Calculated properties

formula & space group & system & method & remark & result \\
\hline
MnFe3PtNi3(100) & Imm2 & 8.9-Å-thick slab & r2SCAN & - & work function Φ 4.50 eV \\
Zr2TiAl3 & P6_3/mmc & neutral zirconium-on-titanium antisite (Zr_Ti), 36-atom cell, μ_i = μ_i(pure element) & SevenNet-l3i5 (machine-learned potential) & - & energy of formation 0.18 eV \\
RhCoZnAl(110) & F-43m & 8.2-Å-thick slab & HSE06 & - & net magnetic moment μ 0.40 μB per atom \\
Tl5InS4 & C2/m & sheet, 2 layers & HLE17 & - & theoretical bandgap energy 1.26 eV \\
Ca2NiCuSn4 & Amm2 & - & LDA & doubtful: it includes the strain energy of another functional's geometry & E_f -0.40 eV per atom \\
FeMn2S4 & Cm & neutral manganese vacancy (V_Mn) (4-fold site), 28-site supercell & HSE06 & - & density of electronic states g(E) within roughly 0.4 eV on either side of the Fermi level 0.160 states/eV per atom; spin polarization ratio near the Fermi energy 21.03 %; total spin magnetic moment of the cell 1.963 Bohr magnetons; largest atomic spin magnetic moment 4.166 Bohr magnetons \\
V3Cr2W3 & Fmmm & - & r2SCAN & - & E_f 0.04 eV per atom \\
CsZnAs & C2/m & silicon-on-arsenic substitution (Si_As), sublattice concentration 1/12 & PBEsol & - & substitution energy E_sub 1.78 eV \\
In3Cu2Co2Sb3 & P3m1 & ruthenium-on-cobalt substitution (Ru_Co) (next to 1 Cu, 1 In and 6 Sb), sublattice concentration 1/6 & vdW-DF-cx & doubtful: it includes the strain energy of another functional's geometry & substitution energy E_sub 0.08 eV \\
HfRuGa5 & P4/mmm & neutral carbon interstitial defect (C_i), 28-site supercell & LDA & - & density of electronic states g(E) within roughly 0.4 eV on either side of the Fermi level 0.360 states/eV per atom \\
A15 V3Ir & Pm-3n & Pb substituting for Ir, 25% Pb & WC & - & density of electronic states g(E) within roughly 0.4 eV on either side of the Fermi level 1.063 states/eV per atom \\
W2V2S5Se3 & P3m1 & P substituting for S (site 1 of 5), 20% P & PBEsol+DMFT & - & max. long-lived d moment (PM state) 0.536 Bohr magnetons; maximum short-time (τ = 0) d-shell moment 1.849 Bohr magnetons \\
Mn5Si(10-10) & P-62m & 3.7-Å-thick slab & PBEsol & doubtful & work function Φ 4.36 eV \\
Ga5N3Se2S & Pmm2 & - & optB88-vdW & doubtful: it includes the strain energy of another functional's geometry & E_f -0.56 eV per atom \\
Ag3VF8 & C222 & neutral Ag vacancy (2-fold site), 36-atom cell & PBEsol & - & average outward displacement of the defect's nearest neighbors 0.018 angstrom; largest displacement of a host atom 0.677 angstrom \\
marcasite-type osmium ditelluride & - & - & HISS & - & theoretical bandgap energy 1.35 eV \\
CrSn2 & Fddd & - & PBEsol & not the ground state & mass density 7.819 g cm⁻³; average nearest-neighbor distance 2.776 angstrom; a-axis lattice constant 5.871 angstrom; unit-cell parameter b 9.136 angstrom; c-axis lattice parameter 9.167 angstrom; mean Sn–neighbor distance (10 nearest neighbors) 3.088 angstrom \\
beta-dialuminium titanium pentaoxide & - & nickel-on-aluminum substitution (Ni_Al), sublattice concentration 1/12 & PBEsol & - & total spin magnetic moment of the cell 1 Bohr magnetons; largest atomic spin magnetic moment 0.726 Bohr magnetons \\
BaSrSnBiO6 & F-43m & - & HSE06 & doubtful: it includes the strain energy of another functional's geometry & E_f -1.98 eV per atom \\
Ga2GeS & I-42d & - & r2SCAN & - & E_f -0.39 eV per atom \\
GeF2 (germanium(II) fluoride) & P2_12_12_1 & tin-on-germanium substitution (Sn_Ge), dopant: Sn, 25% & r²SCAN+rVV10 & doubtful & c-axis lattice parameter 7.972 angstrom; mean dopant–neighbour distance over the 2 closest atoms 2.146 angstrom; volume change per atom 3.356 % \\
MgAuF5 & P-1 & neutral gold vacancy (V_Au), 28-site supercell & TM & - & theoretical occupied-unoccupied gap 0.835 eV \\
Pd3Te2(0001) & R32 & 10.6-Å-thick slab & HSE06 & doubtful: it includes the strain energy of another functional's geometry & surface formation energy 1.09 J/m^2 \\
NaLiAg4Cl6 & Cmmm & - & MS-PBEl & - & atomic volume 22.0 Å³/atom \\
InAlAsSb & Pmn21 & (100) surface, 10.8 Å film & PBEsol & - & E_vac − E_VBM 4.99 eV \\
CrCo5Ga4 & P4/mmm & - & PBEsol & - & elastic constant C13 185.8 GPa; elastic constant C33 239.2 GPa; elastic constant C44 130.2 GPa; largest atomic spin magnetic moment 1.427 Bohr magnetons; Poisson's ratio from the Hill-averaged bulk and shear moduli 0.327; longitudinal sound velocity v_l (polycrystalline) 5.863 km/s \\
Ba5Mg & P4/mmm & (110) surface, 6.1 Å film & AM05 & - & work function Φ 0.63 eV \\
Mo6Cr7 & R-3m & - & mBEEF & - & density of electronic states g(E) within roughly 0.4 eV on either side of the Fermi level 1.044 states/eV per atom \\
rock-salt yttrium monoselenide & - & neutral native yttrium interstitial (Y_i), in the selenium-rich limit, using a cell of 32 atoms & r2SCAN & - & energy of formation 9.97 eV \\
YMnGe & Pnma & zinc-on-manganese substitution (Zn_Mn), sublattice concentration 1/8 & r2SCAN & - & density of electronic states g(E) within roughly 0.4 eV on either side of the Fermi level 0.559 states/eV per atom; spin polarization ratio near the Fermi energy -5.72 %; total spin magnetic moment of the cell 2.756 Bohr magnetons; largest atomic spin magnetic moment 3.692 Bohr magnetons \\
MgGa12 & Im-3 & - & mTASK & - & density of electronic states g(E) within roughly 0.4 eV on either side of the Fermi level 0.339 states/eV per atom \\
Ag4Cd2SiGeS4Se4 & Amm2 & - & HSE06 & - & mean Ge–neighbor distance (4 nearest neighbors) 2.299 angstrom \\